clean germanium (001) surface with a 2×1 reconstruction, reaction Si3H8(g) → Si3H7* + H* (dissociative adsorption) at the two atoms of one dimer (bare Ge and bare Ge), surface cell area 2.56 nm²
functional: transition-state theory on rev-vdW-DF2//r2SCAN+rVV10
remark: r2SCAN+rVV10 missed its lab check on barriers
log10 of the rate of crossing the barrier in s⁻¹ (from the gas at 1 Torr, per free site, 300 °C): 0.4
log10 of the rate of crossing the barrier in s⁻¹ (from the gas at 1 Torr, per free site, 400 °C): 0.3
log10 of the rate of crossing the barrier in s⁻¹ (from the gas at 1 Torr, per free site, 500 °C): 0.3
log10 of the rate constant of crossing the barrier in s⁻¹ (from the adsorbed state, 300 °C): 7.6
log10 of the rate constant of crossing the barrier in s⁻¹ (from the adsorbed state, 400 °C): 8.3
log10 of the rate constant of crossing the barrier in s⁻¹ (from the adsorbed state, 500 °C): 8.8

a-SiO2 with 4.1 F atoms/nm², etch step (*O)SiF3 + H2O(g) → *OH + SiF3(OH)(g) (H2O breaking the last Si-O back bond; once the site has reacted with 2 HF), surface Si with pre-reaction bonds to F of 1.56, 1.57 and 1.57 Å and to O of 1.60 Å, of which the 1.60 Å one breaks, lateral cell area 1.45 nm²
functional: transition-state theory on r2SCAN+rVV10
remark: this method missed its lab check on barriers; one patch of a glass that a learned potential made; one site of one small amorphous model; the surface is metastable, as it has a lower form
log10 of the rate of crossing the barrier in s⁻¹ (from the gas at 1 Torr, per free site, 25 °C): -7.2
log10 of the rate of crossing the barrier in s⁻¹ (from the gas at 1 Torr, per free site, 250 °C): -3.4
log10 of the rate of crossing the barrier in s⁻¹ (from the gas at 1 Torr, per free site, 600 °C): -1.3
log10 of the rate constant of crossing the barrier in s⁻¹ (from the adsorbed state, 25 °C): -5.9
log10 of the rate constant of crossing the barrier in s⁻¹ (from the adsorbed state, 250 °C): 1.5
log10 of the rate constant of crossing the barrier in s⁻¹ (from the adsorbed state, 600 °C): 5.5